Computed values

ωB97M-V//PBE0-D3(BJ) predicts that the gas-phase reaction SnMe3(iPr) → SnMe3 + iPr has a bond dissociation enthalpy at 298 K of 259.3 kJ/mol, a Gibbs energy of reaction at 298 K and 1 bar of 204 kJ/mol, a Gibbs energy of reaction at 500 K and 1 bar of 165 kJ/mol and a Gibbs energy of reaction at 700 K and 1 bar of 127 kJ/mol.

r²SCAN-D4//PBE0-D3(BJ) gives the gas-phase reaction Ge(allyl)2 → Ge(allyl) + allyl (remark: not checked against measurements) a bond dissociation enthalpy at 298 K of 176.3 kJ/mol.

r²SCAN-D4//PBE0-D3(BJ) gives the gas-phase reaction AlCl3(CO) → AlCl3 + CO (remark: this method missed its lab check) a bond dissociation enthalpy at 298 K of 56.9 kJ/mol.

r²SCAN-D4//PBE0-D3(BJ) predicts that the gas-phase reaction Ag(hfac)(SMe2) → Ag(hfac) + Me2S (hfac: hexafluoroacetylacetonato) (remark: not checked against measurements) has a bond dissociation enthalpy at 298 K of 133.8 kJ/mol.